Relaxed structures from a DFT study of an O vacancy near the interface of Al2O3 on In-terminated InP(001)

They can include metastable forms and reference structures, such as a clean host or a free molecule. Learned potentials proposed many of the starting structures, and made any amorphous part.

A reaction's end (Al58H4In56O97P48, charge +2), relaxed in r2SCAN:
263
Lattice="11.8136 0 0 0 11.8136 0 0.3338 0.4991 31.6408" pbc="T T T"
In 6.494 5.757 0.001
In 0.544 0.141 0.097
O 7.914 10.838 0.13
In 9.004 3.073 0.157
In 2.795 3.336 0.222
In 11.507 6.329 0.191
In 6.086 0.041 0.432
In 2.969 9.088 1.005
In 8.955 9.242 0.969
P 4.544 4.787 1.517
P 7.422 1.795 1.684
P 10.299 4.666 1.694
P 1.57 1.746 1.813
P 1.372 7.427 1.838
P 7.324 7.507 1.777
P 10.675 10.808 1.869
P 4.563 10.659 2.036
In 5.904 3.297 3.116
In 8.975 0.335 3.189
In 11.836 3.219 3.174
In 3.077 6.082 3.2
In 8.857 6.106 3.25
In 0.071 9.127 3.312
In 2.988 0.354 3.376
In 5.982 9.012 3.368
P 4.552 1.808 4.722
P 10.373 1.805 4.727
P 1.553 4.643 4.669
P 7.382 4.656 4.718
P 10.371 7.602 4.695
P 7.513 10.598 4.663
P 4.42 7.602 4.763
P 1.567 10.584 4.776
In 6.007 0.251 6.142
In 0.08 6.146 6.14
In 11.844 0.272 6.153
In 3.009 3.209 6.189
In 8.884 3.228 6.202
In 5.946 6.145 6.196
In 3.01 9.121 6.25
In 8.934 9.111 6.169
P 1.521 1.724 7.641
P 10.393 4.702 7.646
P 7.429 7.65 7.637
P 10.39 10.599 7.641
P 7.437 1.724 7.671
P 4.469 4.683 7.671
P 1.509 7.633 7.668
P 4.515 10.616 7.659
In 8.919 0.244 9.119
In 2.998 0.26 9.109
In 5.953 3.209 9.118
In 11.85 3.195 9.1
In 2.999 6.164 9.116
In 8.916 6.187 9.1
In 5.962 9.112 9.12
In 11.844 9.123 9.114
P 4.461 1.748 10.591
P 10.386 1.721 10.608
P 1.5 4.695 10.566
P 7.431 4.714 10.578
P 4.492 7.615 10.598
P 10.373 7.656 10.608
P 1.499 10.607 10.592
P 7.446 10.578 10.596
In 5.965 0.266 12.007
In 8.908 3.237 12.021
In 2.99 3.256 12.021
In 11.843 6.151 12.038
In 2.96 9.082 11.994
In 11.843 0.245 12.098
In 5.976 6.164 12.092
In 8.885 9.101 12.085
P 4.463 10.558 13.408
P 1.497 1.823 13.513
P 7.382 1.812 13.484
P 10.36 4.703 13.541
P 1.532 7.594 13.524
P 4.47 4.681 13.559
P 7.457 7.613 13.622
P 10.341 10.572 13.589
In 3.081 0.335 14.79
In 8.841 0.356 14.924
In 5.903 9.151 14.932
In 5.848 3.139 15.049
In 11.886 3.322 15.015
In 3.021 6.161 15.021
In 11.767 8.94 14.974
In 8.894 6.066 15.106
P 1.532 10.614 16.124
P 10.315 1.863 16.436
P 7.275 10.759 16.365
P 4.625 1.398 16.499
P 4.57 7.623 16.509
P 7.357 4.582 16.592
P 1.515 4.799 16.593
P 10.42 7.47 16.646
In 11.545 11.743 17.381
In 3.003 2.975 17.458
In 8.833 9.221 17.543
In 2.987 9.185 17.595
In 6.343 6.453 17.962
In 8.82 3.107 18.107
In 0.331 6.392 18.364
O 10.133 10.703 18.425
O 1.34 8.194 18.452
In 6.483 11.87 18.558
H 1.262 2.277 18.703
O 7.428 8.055 18.654
O 7.973 1.471 19.158
O 4.167 3.211 19.196
H 9.622 4.106 19.267
O 2.553 10.397 19.318
O 3.202 5.97 19.651
O 7.855 10.528 19.662
O 4.77 0.499 19.841
O 0.309 4.773 19.83
O 5.208 9.64 19.833
O 5.923 5.735 19.943
Al 1.257 9.246 19.861
Al 0.664 3.083 20.03
Al 4.418 4.79 19.975
Al 6.855 9.102 19.981
Al 9.722 10.64 20.168
Al 3.967 10.753 20.337
H 2.766 3.243 20.456
O 11.599 9.97 20.471
O 11.661 7.225 20.6
Al 4.722 2.142 20.663
Al 8.076 1.468 20.94
O 11.244 2.348 20.983
O 6.424 2.436 21.043
O 2.074 3.079 21.123
Al 2.969 6.854 21.115
O 2.261 8.437 21.116
Al 0.277 5.712 21.345
O 9.37 9.343 21.316
O 9.675 12.142 21.281
O 7.02 8.063 21.429
O 4.352 3.877 21.505
Al 6.058 6.582 21.533
Al 10.961 8.538 21.61
O 8.663 3.034 21.799
O 3.188 10.685 22.033
O 1.939 5.715 22.088
O 4.413 6.804 22.128
O 7.358 12.093 22.138
Al 11.291 0.886 22.177
Al 10.332 3.338 22.212
Al 7.004 3.631 22.25
O 4.325 1.225 22.278
O 10.886 4.98 22.427
O 1.237 0.91 22.612
Al 2.91 4.161 22.593
O 6.84 5.365 22.565
Al 8.388 8.474 22.604
O 9.897 7.472 22.719
Al 2.154 9.29 22.693
Al 5.954 1.028 22.921
O 0.343 9.032 22.868
Al 2.893 12.168 22.985
Al 8.909 11.508 23.076
O 10.981 2.249 23.448
O 10.791 11.429 23.367
O 6.528 2.619 23.603
O 8.511 9.922 23.749
O 1.56 3.728 23.784
Al 10.179 6.114 23.767
O 2.912 8.136 23.819
O 4.079 4.739 23.855
Al 3.779 6.559 23.992
O 7.601 7.657 24.017
Al 1.14 2.023 24.078
Al 11.798 10.225 24.131
O 8.808 1.104 24.202
Al 7.125 6.006 24.277
O 1.81 10.372 24.323
O 8.864 5.141 24.41
O 2.837 1.263 24.534
O 11.701 6.356 24.65
O 6.141 12.186 24.605
O 5.316 6.816 24.828
Al 7.3 1.693 24.893
Al 1.144 5.112 24.916
Al 10.265 1.611 25.191
Al 8.191 8.914 25.249
Al 2.429 8.986 25.302
O 12.065 1.394 25.448
Al 4.975 4.521 25.377
O 6.723 4.713 25.414
O 2.588 5.96 25.395
O 6.369 9.53 25.534
O 10.96 9.545 25.498
O 9.459 7.515 25.705
Al 8.476 4.123 25.907
Al 11.386 7.758 25.92
O 10.199 3.314 25.971
Al 5.419 8.139 26.044
Al 3.702 1.371 26.11
O 4.612 2.929 26.119
Al 6.072 11.169 26.1
O 7.811 2.497 26.298
O 1.258 8.319 26.407
O 3.757 8.718 26.396
O 9.711 0.45 26.532
O 1.036 4.252 26.472
O 4.552 11.761 26.736
O 8.576 9.683 26.863
O 4.489 5.303 26.997
Al 10.244 10.502 26.953
Al 0.749 0.958 27.06
Al 2.617 5.069 27.181
O 11.102 6.539 27.234
Al 9.337 6.632 27.242
O 6.567 7.42 27.222
O 2.391 1.432 27.32
Al 11.394 3.589 27.274
O 12.065 11.155 27.27
O 8.649 5.038 27.435
O 6.934 12.076 27.392
Al 8.411 1.281 27.654
Al 2.605 8.064 27.788
Al 4.831 3.625 27.894
O 11.512 1.986 28.058
O 1.92 6.407 28.129
Al 7.639 8.841 28.239
Al 5.562 6.316 28.275
O 3.094 3.775 28.381
O 10.791 9.437 28.455
O 6.046 9.681 28.533
Al 5.387 12.122 28.55
O 4.902 2.038 28.589
O 6.165 4.619 28.641
Al 12.085 6.13 28.61
O 4.156 7.504 28.571
O 8.843 7.474 28.644
O 8.568 2.679 28.795
O 11.665 4.426 28.842
Al 0.413 10.351 28.813
Al 7.894 4.263 28.929
O 2.008 9.506 28.873
Al 3.083 1.917 28.97
O 9.223 12.117 29.062
O 3.691 11.939 29.342
Al 10.671 1.22 29.461
Al 5.18 8.56 29.556
Al 9.986 8.399 29.698
O 8.432 9.533 29.74
O 11.467 7.132 29.829
O 6.177 7.125 29.898
O 11.806 11.708 29.918
Al 3.032 10.497 29.985
Al 8.062 11.199 30.028
O 6.459 11.996 30.015
O 1.733 2.146 30.135
Al 0.576 3.495 30.207
O 8.147 4.868 30.611
O 10.92 2.489 30.748
O 4.203 9.382 30.712
H 4.27 2.976 30.843
O 1.305 4.758 31.187
O 10.348 8.457 31.444
O 2.123 10.829 31.437

A reaction's end (Al58H4In56O97P48, charge +2), relaxed in r2SCAN:
263
Lattice="11.8136 0 0 0 11.8136 0 0.3338 0.4991 31.6408" pbc="T T T"
In 6.513 5.725 0.016
In 0.544 0.137 0.088
O 7.936 10.857 0.118
In 9.034 3.065 0.172
In 2.806 3.32 0.218
In 11.536 6.326 0.19
In 6.106 0.056 0.417
In 8.97 9.248 0.941
In 2.978 9.106 1.026
P 4.553 4.779 1.529
P 7.438 1.799 1.696
P 10.322 4.674 1.703
P 1.578 1.743 1.818
P 7.345 7.513 1.77
P 1.387 7.434 1.853
P 10.682 10.813 1.871
P 4.587 10.678 2.037
In 5.925 3.306 3.129
In 8.994 0.345 3.196
In 0.049 3.232 3.179
In 3.1 6.095 3.205
In 8.88 6.125 3.252
In 0.084 9.143 3.317
In 3.011 0.371 3.379
In 6.009 9.028 3.36
P 4.568 1.827 4.738
P 10.392 1.826 4.733
P 1.573 4.664 4.682
P 7.402 4.679 4.726
P 10.386 7.624 4.71
P 7.529 10.616 4.675
P 4.443 7.626 4.764
P 1.583 10.607 4.783
In 0.104 6.174 6.147
In 6.03 0.276 6.152
In 11.869 0.307 6.159
In 3.033 3.238 6.201
In 8.909 3.256 6.206
In 5.969 6.176 6.199
In 3.035 9.147 6.249
In 8.954 9.139 6.182
P 1.542 1.762 7.661
P 7.46 1.758 7.683
P 4.49 4.721 7.684
P 10.413 4.735 7.657
P 1.533 7.666 7.677
P 7.444 7.684 7.652
P 4.533 10.645 7.67
P 10.411 10.64 7.65
In 3.023 0.294 9.119
In 8.946 0.288 9.132
In 11.882 3.247 9.117
In 5.982 3.253 9.125
In 3.024 6.205 9.129
In 8.94 6.226 9.107
In 5.981 9.152 9.135
In 11.875 9.172 9.113
P 4.489 1.79 10.595
P 10.419 1.771 10.622
P 1.516 4.762 10.6
P 7.453 4.761 10.597
P 4.507 7.662 10.624
P 10.393 7.716 10.602
P 1.526 10.646 10.613
P 7.467 10.622 10.609
In 5.997 0.323 12.016
In 3.016 3.296 12.017
In 8.953 3.3 12.031
In 2.982 9.128 12.031
In 11.869 0.29 12.11
In 6.004 6.22 12.11
In 11.87 6.258 12.055
In 8.911 9.146 12.092
P 4.505 10.608 13.426
P 7.461 1.835 13.486
P 1.53 1.869 13.525
P 10.378 4.817 13.544
P 4.487 4.725 13.56
P 1.509 7.709 13.602
P 7.491 7.668 13.646
P 10.355 10.623 13.603
In 3.086 0.342 14.799
In 8.899 0.385 14.982
In 5.963 3.22 14.989
In 11.894 3.4 14.967
In 3.017 6.213 14.998
In 5.985 9.247 14.96
In 11.74 9.074 15.087
In 8.933 6.156 15.162
P 1.492 10.785 16.241
P 4.693 1.487 16.419
P 10.332 1.992 16.403
P 4.577 7.669 16.437
P 7.307 10.848 16.464
P 7.386 4.628 16.613
P 1.55 4.791 16.595
P 10.458 7.53 16.764
In 3.238 3.162 17.44
In 2.948 9.185 17.487
In 11.995 0.591 17.631
In 8.752 9.175 17.602
In 6.238 6.438 17.945
In 8.805 3.118 18.146
In 0.419 6.271 18.444
O 1.408 8.082 18.405
In 6.097 0.315 18.485
H 9.645 0.329 18.61
O 7.207 8.1 18.585
H 1.207 1.907 18.844
O 10.433 11.589 18.782
O 7.933 1.358 19.124
O 4.401 3.333 19.119
H 9.619 4.084 19.325
O 2.652 10.225 19.327
O 8.411 10.18 19.475
O 4.322 0.685 19.721
O 3.318 5.991 19.661
Al 1.326 9.102 19.823
O 0.576 4.601 19.897
O 5.545 10.206 19.859
Al 4.54 4.822 20
O 6.023 5.796 19.963
Al 6.999 9.208 19.96
Al 1.021 2.941 20.286
O 11.578 9.742 20.291
Al 9.951 10.636 20.299
Al 3.949 10.867 20.351
O 11.695 7.077 20.613
Al 4.378 2.209 20.721
Al 8.013 1.409 20.941
O 11.381 2.348 21.043
O 6.268 2.15 21.056
Al 3.041 6.805 21.149
O 2.255 8.344 21.137
O 2.536 2.878 21.167
O 9.719 0.354 21.358
Al 0.369 5.577 21.366
O 7.102 8.162 21.413
O 4.689 3.949 21.559
Al 6.154 6.649 21.554
Al 10.981 8.429 21.623
O 9.522 9.507 21.617
O 8.541 3.023 21.675
O 3.151 10.637 22.013
Al 10.233 3.294 22.137
Al 6.679 3.618 22.111
O 2.041 5.624 22.09
O 4.492 6.845 22.142
O 7.381 11.945 22.095
Al 11.282 0.925 22.271
O 4.282 1.119 22.315
O 10.893 4.909 22.383
O 6.884 5.367 22.542
Al 3.022 4.059 22.572
O 1.229 0.881 22.675
O 9.88 7.39 22.684
Al 8.432 8.504 22.691
Al 2.162 9.24 22.689
Al 5.969 0.998 22.794
O 0.353 9.033 22.829
Al 2.875 12.091 23.049
Al 8.933 11.437 23.082
O 10.811 11.437 23.445
O 10.888 2.277 23.454
O 6.485 2.601 23.536
Al 10.215 6.02 23.709
O 1.596 3.701 23.764
O 2.9 8.084 23.822
O 4.116 4.703 23.854
O 8.499 9.909 23.876
Al 3.793 6.52 23.999
O 7.588 7.626 24.025
Al 1.202 2.013 24.12
Al 11.807 10.197 24.136
O 8.779 1.068 24.171
Al 7.204 5.94 24.247
O 1.832 10.337 24.313
O 8.904 5.111 24.421
O 6.132 12.167 24.547
O 2.842 1.235 24.576
O 11.71 6.315 24.623
Al 7.271 1.694 24.817
Al 1.167 5.071 24.905
O 5.297 6.763 24.879
Al 10.243 1.591 25.157
Al 2.428 8.939 25.309
Al 8.159 8.876 25.316
O 12.057 1.413 25.445
Al 4.999 4.555 25.401
O 6.752 4.695 25.413
O 2.608 5.913 25.398
O 10.973 9.5 25.496
O 6.349 9.496 25.571
O 9.435 7.503 25.748
Al 8.485 4.084 25.916
Al 11.368 7.717 25.92
O 10.188 3.283 25.991
Al 6.076 11.172 26.047
Al 3.725 1.37 26.129
O 4.614 2.944 26.128
Al 5.41 8.099 26.075
O 7.799 2.453 26.253
O 1.251 8.273 26.406
O 3.747 8.685 26.413
O 9.716 0.42 26.506
O 1.044 4.219 26.464
O 4.562 11.743 26.725
O 8.572 9.66 26.909
Al 10.241 10.476 26.945
Al 0.747 0.94 27.047
O 4.496 5.295 27.036
Al 2.622 5.038 27.187
O 11.096 6.492 27.229
O 2.392 1.407 27.324
Al 11.398 3.559 27.267
Al 9.328 6.601 27.267
O 6.566 7.404 27.261
O 12.069 11.133 27.255
O 8.64 5.007 27.447
O 6.932 12.035 27.38
Al 8.407 1.245 27.613
Al 2.604 8.037 27.803
Al 4.834 3.603 27.907
O 11.522 1.961 28.062
O 1.922 6.378 28.132
Al 5.562 6.292 28.308
Al 7.643 8.817 28.28
O 3.094 3.746 28.393
O 10.802 9.41 28.451
Al 5.398 12.083 28.535
O 4.9 2.003 28.577
Al 12.085 6.1 28.605
O 4.154 7.489 28.598
O 6.062 9.662 28.601
O 6.166 4.589 28.668
O 8.849 7.445 28.677
O 8.566 2.639 28.768
O 11.676 4.396 28.838
Al 0.414 10.337 28.804
Al 7.896 4.222 28.933
O 2.004 9.483 28.881
Al 3.086 1.88 28.967
O 9.228 12.082 29.034
O 3.698 11.904 29.338
Al 10.661 1.2 29.449
Al 5.178 8.535 29.593
Al 10.006 8.381 29.706
O 11.47 7.099 29.83
O 8.455 9.511 29.779
O 6.169 7.094 29.93
O 11.805 11.692 29.913
Al 3.03 10.473 29.993
Al 8.067 11.184 30.017
O 6.469 11.994 30.01
O 1.75 2.122 30.15
Al 0.588 3.471 30.201
O 8.159 4.83 30.619
O 10.927 2.468 30.746
O 4.19 9.357 30.738
H 4.305 2.968 30.86
O 1.314 4.735 31.186
O 10.399 8.463 31.448
O 2.128 10.828 31.447

A reaction's end (Al58H4In56O97P48, charge +2), relaxed in r2SCAN under constraints:
263
Lattice="11.8136 0 0 0 11.8136 0 0.3338 0.4991 31.6408" pbc="T T T"
In 6.487 5.725 0.015
In 0.528 0.131 0.095
O 7.901 10.839 0.135
In 9 3.057 0.165
In 2.781 3.308 0.216
In 11.517 6.3 0.187
In 6.071 0.037 0.429
In 8.937 9.224 0.94
In 2.952 9.08 1.019
P 4.533 4.758 1.522
P 7.413 1.78 1.689
P 10.298 4.65 1.699
P 1.562 1.726 1.82
P 1.366 7.405 1.845
P 7.319 7.489 1.776
P 10.659 10.784 1.86
P 4.558 10.646 2.039
In 5.898 3.278 3.119
In 8.965 0.312 3.178
In 11.831 3.201 3.173
In 3.073 6.061 3.196
In 8.855 6.092 3.247
In 0.056 9.107 3.302
In 2.983 0.337 3.377
In 5.979 8.995 3.361
P 4.55 1.787 4.726
P 10.366 1.781 4.718
P 1.551 4.623 4.671
P 7.381 4.637 4.716
P 10.367 7.584 4.699
P 7.509 10.578 4.663
P 4.418 7.582 4.756
P 1.558 10.561 4.77
In 6.005 0.229 6.139
In 11.835 0.25 6.137
In 0.078 6.125 6.135
In 3.009 3.19 6.187
In 8.883 3.203 6.191
In 5.942 6.125 6.184
In 3.006 9.097 6.235
In 8.93 9.093 6.167
P 1.516 1.698 7.628
P 10.393 4.673 7.638
P 7.424 7.628 7.629
P 10.39 10.581 7.64
P 7.441 1.701 7.67
P 4.471 4.665 7.669
P 1.513 7.608 7.664
P 4.511 10.587 7.65
In 2.986 0.227 9.087
In 8.92 0.223 9.118
In 5.961 3.192 9.108
In 11.859 3.171 9.086
In 3.003 6.143 9.113
In 8.909 6.156 9.079
In 5.956 9.086 9.11
In 11.849 9.103 9.099
P 4.451 1.721 10.553
P 10.401 1.701 10.603
P 1.508 4.667 10.564
P 7.432 4.697 10.581
P 4.494 7.593 10.606
P 10.375 7.624 10.574
P 7.443 10.547 10.587
P 1.508 10.571 10.595
In 5.939 0.24 11.965
In 3.009 3.223 12.002
In 8.937 3.232 12.008
In 11.842 6.134 12.008
In 2.967 9.052 12.011
In 11.846 0.21 12.087
In 5.978 6.146 12.102
In 8.881 9.045 12.051
P 7.383 1.78 13.405
P 4.485 10.529 13.418
P 1.519 1.79 13.497
P 10.371 4.718 13.544
P 1.515 7.556 13.527
P 10.33 10.516 13.547
P 4.474 4.642 13.566
P 7.478 7.58 13.633
In 3.078 0.29 14.781
In 8.78 0.268 14.836
In 5.966 9.156 14.948
In 5.996 3.18 15.002
In 11.883 3.279 14.969
In 2.992 6.112 15.011
In 11.745 8.915 14.96
In 8.912 6.054 15.153
P 1.514 10.583 16.107
P 10.254 1.799 16.248
P 4.687 1.439 16.413
P 4.59 7.555 16.438
P 7.264 10.791 16.43
P 1.491 4.71 16.638
P 7.445 4.526 16.666
P 10.452 7.469 16.718
In 11.567 11.811 17.315
In 3.309 3.187 17.403
In 2.965 9.079 17.482
In 8.76 9.139 17.538
In 6.32 6.4 17.955
In 8.903 2.861 18.135
O 1.39 8.058 18.413
In 6.074 0.311 18.491
In 0.361 6.278 18.48
O 7.232 8.112 18.579
O 4.388 3.355 19.137
O 10.854 11.945 19.143
O 7.802 1.363 19.183
H 1.343 1.623 19.25
H 9.769 3.88 19.227
O 2.709 10.173 19.292
H 0.612 1.349 19.38
O 8.537 10.207 19.378
O 4.275 0.71 19.74
O 3.3 6.005 19.681
Al 1.331 9.111 19.812
O 5.613 10.279 19.84
Al 7.089 9.272 19.93
O 0.558 4.655 19.972
Al 4.535 4.852 20.012
O 6.018 5.828 19.975
Al 10.03 10.795 20.249
O 11.576 9.708 20.286
Al 3.96 10.876 20.338
Al 0.963 3.071 20.532
O 11.639 7.108 20.615
Al 4.368 2.226 20.75
Al 7.971 1.439 20.984
O 6.221 2.179 21.12
O 11.31 2.454 21.148
O 2.232 8.354 21.143
O 2.531 2.917 21.214
Al 3.031 6.825 21.165
O 9.652 0.452 21.433
Al 0.323 5.664 21.434
O 7.115 8.22 21.39
O 4.667 3.993 21.578
Al 6.154 6.707 21.555
Al 10.951 8.514 21.598
O 9.507 9.642 21.614
O 8.477 3.087 21.711
O 3.12 10.666 21.988
Al 6.648 3.662 22.148
O 2.021 5.666 22.127
O 4.487 6.889 22.149
O 7.323 11.969 22.128
Al 10.146 3.382 22.238
Al 11.221 1.003 22.325
O 4.236 1.15 22.346
O 10.85 4.987 22.443
Al 3.029 4.107 22.605
O 6.853 5.419 22.559
O 1.189 0.95 22.695
O 9.867 7.479 22.681
Al 8.426 8.586 22.68
Al 2.14 9.268 22.679
Al 5.925 1.042 22.823
O 0.334 9.082 22.83
Al 8.906 11.473 23.075
Al 2.828 12.102 23.062
O 10.821 2.34 23.52
O 10.792 11.495 23.48
O 6.442 2.648 23.58
O 1.589 3.736 23.779
Al 10.165 6.135 23.763
O 2.89 8.13 23.826
O 4.116 4.746 23.88
O 8.488 9.956 23.893
Al 3.79 6.568 24.023
O 7.586 7.673 24.011
Al 11.79 10.241 24.135
O 8.738 1.085 24.204
Al 1.206 2.05 24.164
Al 7.158 5.999 24.263
O 1.829 10.394 24.298
O 8.877 5.152 24.429
O 6.082 0.397 24.579
O 2.821 1.248 24.6
O 11.706 6.378 24.627
Al 7.238 1.723 24.845
Al 1.147 5.12 24.909
O 5.305 6.829 24.875
Al 10.213 1.617 25.18
Al 8.151 8.909 25.311
Al 2.429 8.999 25.306
Al 4.997 4.535 25.41
O 6.735 4.734 25.426
O 2.593 5.956 25.403
O 12.039 1.456 25.472
O 10.973 9.535 25.502
O 6.349 9.533 25.582
O 9.443 7.516 25.714
Al 8.465 4.117 25.921
Al 11.381 7.762 25.925
O 10.161 3.312 26.019
Al 3.714 1.372 26.148
O 4.607 2.942 26.142
Al 5.407 8.143 26.088
Al 6.062 11.201 26.064
O 7.774 2.489 26.276
O 1.258 8.322 26.405
O 3.745 8.734 26.411
O 9.703 0.447 26.534
O 1.027 4.255 26.464
O 4.546 11.749 26.759
O 8.576 9.668 26.912
O 4.487 5.305 27.024
Al 10.234 10.501 26.953
Al 0.735 0.966 27.065
Al 2.614 5.065 27.186
O 11.096 6.535 27.229
O 2.382 1.426 27.342
Al 11.387 3.581 27.273
Al 9.328 6.629 27.252
O 6.569 7.425 27.256
O 12.061 11.158 27.262
O 6.92 12.062 27.394
O 8.629 5.041 27.451
Al 8.392 1.275 27.632
Al 2.601 8.067 27.792
Al 4.82 3.62 27.916
O 11.514 1.988 28.081
O 1.918 6.408 28.127
Al 5.559 6.309 28.295
Al 7.644 8.832 28.282
O 3.081 3.772 28.396
O 10.799 9.43 28.457
Al 5.383 12.105 28.549
O 4.888 2.025 28.593
Al 12.083 6.126 28.6
O 4.155 7.51 28.574
O 6.063 9.673 28.604
O 6.155 4.608 28.664
O 8.851 7.463 28.669
O 8.559 2.667 28.785
O 11.664 4.425 28.841
Al 0.411 10.355 28.806
Al 7.888 4.25 28.933
O 2.003 9.506 28.877
Al 3.076 1.902 28.985
O 9.208 12.106 29.058
O 3.687 11.928 29.363
Al 10.648 1.215 29.458
Al 5.173 8.546 29.587
Al 10.005 8.389 29.708
O 11.482 7.127 29.829
O 8.454 9.523 29.782
O 6.157 7.102 29.926
O 11.795 11.707 29.916
Al 3.023 10.486 29.998
Al 8.051 11.192 30.029
O 6.453 12.002 30.02
O 1.732 2.143 30.159
Al 0.564 3.485 30.202
O 8.141 4.846 30.623
O 4.18 9.362 30.733
O 10.909 2.481 30.752
H 4.277 2.953 30.856
O 1.293 4.744 31.195
O 2.108 10.819 31.449
O 10.362 8.43 31.457
